DFT results

crystal; case; theory; remark; shortest O_ads–Ga_surf bond distance [Å]; minimum H-bond length, adsorbate O-H···N (H···acceptor distance) [Å]; largest change in O–H bond distance upon adsorption [Å]; largest change in C–O bond distance upon adsorption [Å]
iPrOH adsorbed on bare GaN(10-10); coverage 1.01 per nm², intact; r²SCAN+rVV10; at best metastable, as a reacted form is lower in r2SCAN+rVV10; 1.99; 1.53; 0.114; 0.023